Calculated properties

Within PBEsol ΔSCF on r2SCAN+rVV10 geometries, a Ni atom (in C5H7NiO2; bonded to 2 O, and to 2 Si of the surface) of the adsorbed product of the step Si-H* + Ni(acac)2 → Si-Ni(acac)* + Hacac on Si(100)-(2×1), with one H on each dimer atom (coverage 0.85 per nm²) (remark: not checked against measurements; the product may have lower forms; less sure for a transition metal in a compound) is found to have a core-level Ni 2p3/2 binding-energy shift (relative to Ni bonded to 4 O in gaseous Ni(acac)2) of -2.38 eV.